Computed values

Calculations on an O atom (bonded to 1 In and 3 Zn; 2.83 Å from the defect) at an O vacancy holding one H (charge +1; as H on metal; the missing O was bonded to 3 In; nearest metals In at 2.0 Å, In at 2.1 Å, In at 2.3 Å, Zn at 3.1 Å and In at 3.1 Å) in InGaZnO$_4$ in the amorphous state with r²SCAN (remark: not checked against measurements; a learned potential made the glass; without the cell's charged background, about 0.2 eV higher per unit of positive charge; with the core hole its sign may differ) yield an initial-state O 1s binding-energy shift (relative to its element's mean in the defect-free film) of 0.14 eV and an initial-state O 1s binding-energy shift (relative to the same atom without the defect) of -0.06 eV.